Calculated properties

According to r2SCAN meta-GGA, the (210) face of CsCl-type RhZn has a surface energy per unit area of 2.1 J m⁻².
At the r2SCAN+rVV10 level, RbTaCl6 (rubidium tantalum chloride) (Fm-3m, cubic) shows a D_calc of 2.27 g/cc, a signed distance to the hull of all other phases (positive above) of 122 meV per atom and an atomization energy per atom of 3.90 eV atom⁻¹.
According to r2SCAN+rVV10, Li5Tl3Br12 (P-1) has a D_calc of 5.04 g/cc, a signed distance to the hull of all other phases (positive above) of 33 meV per atom and an atomization energy per atom of 2.81 eV atom⁻¹.
At the r2SCAN+D4 level, O (C2/m) shows a total magnetic moment per atom of 0.0 μB per atom.
According to r2SCAN meta-GGA, Sr2CoIrO6 (C2/m) has a maximum local magnetic moment of 2.78 Bohr magnetons, a magnetization of 0.58 T, an absolute value of the spin polarization at EF of 100 % and an energy of the lowest non-ferromagnetic order relative to the ferromagnetic state of 7 meV per magnetic atom.
At the r2SCAN+rVV10 level, Ni4SiSe2 (P21/m, monoclinic) shows a V/N of 15 Å3/atom.
According to r2SCAN meta-GGA, Ni3Al (Fm-3m) has a D_calc of 7.66 g/cc, a signed distance to the hull of all other phases (positive above) of 73 meV per atom, an atomization energy per atom of 4.74 eV atom⁻¹ and a DOS at the Fermi level of 0.62 per eV per atom. Experimentally, Ni3Al (L1_2, Pm-3m) has a cohesive energy of 4.62 eV per atom. Experimentally, Ni3Al (Pm-3m) has a density of 7.5 g/cm³.
According to r2SCAN+rVV10, the Mg-Ru-Cd compound Mg2RuCd (Fm-3m, cubic) has a D_calc of 6.51 g/cc, an atomization energy per atom of 2.88 eV atom⁻¹ and a DOS at the Fermi level of 0.437 per eV per atom.
According to r2SCAN+rVV10, Li3MnNH2 (P4/nmm) has a maximum local magnetic moment of 3.49 Bohr magnetons, a magnetization of 0.00 T and an energy of the lowest non-ferromagnetic order relative to the ferromagnetic state of -927.6 meV per magnetic atom.
According to HSE06 hybrid DFT, Li5Ni2NbO8 (lithium nickel niobium oxide) (P2, monoclinic) has a V/N of 9 Å3/atom.
At the GGA-PBE level, Nb4MoB5 (niobium molybdenum boride) (Cmcm, orthorhombic) shows a total magnetic moment per atom of 0.0 μB per atom.
According to r2SCAN+rVV10, RbLi2As (rubidium lithium arsenide) (Pmmn, orthorhombic) has a formation enthalpy of -0.7 eV atom⁻¹.
According to r2SCAN meta-GGA, KBaTa2S6 (potassium barium tantalum sulfide) (P-3m1, trigonal) has a total magnetic moment per atom of 0.0 μB per atom.
At the r2SCAN meta-GGA level, CaBe5N4 (I-4) shows a formation enthalpy of -1.1 eV atom⁻¹.
According to r2SCAN meta-GGA, Li3Cu5GaGe3 (Imm2) has a total magnetic moment per atom of 0.0 μB per atom.
According to r2SCAN meta-GGA, Zr5Os3C (zirconium osmium carbide) (P4/nmm, tetragonal) has a D_calc of 11.14 g/cc, an atomization energy per atom of 7.35 eV atom⁻¹ and a DOS at the Fermi level of 0.44 per eV per atom.